At the r²SCAN level, a Ga atom (neighbours O at 1.83, 1.83 and 1.94 Å; nearest metal Ga at 2.75 Å; 1.85 Å from the defect) with the most spin in its sphere at an O vacancy (charge +1; the missing O was bonded to 2 Ga and 1 Zn; nearest metals Ga at 1.8 Å, Ga at 1.8 Å, Zn at 2.7 Å, Ga at 3.5 Å and Zn at 3.5 Å) in a-InGaZnO (In:Ga:Zn = 2:3:1) (remark: a learned potential made the glass; this form is never the stable one in HSE06) shows a net s spin on the atom (in its PAW sphere) of 0.045 electrons, a net p spin on the atom (in its PAW sphere) of 0.089 electrons and a net d spin on the atom (in its PAW sphere) of 0.016 electrons.
According to r²SCAN, fcc Ir(100) with a flat, clean surface (primitive surface cell) (remark: not checked against measurements) has a fraction of electrons reflected into another band of 0.14.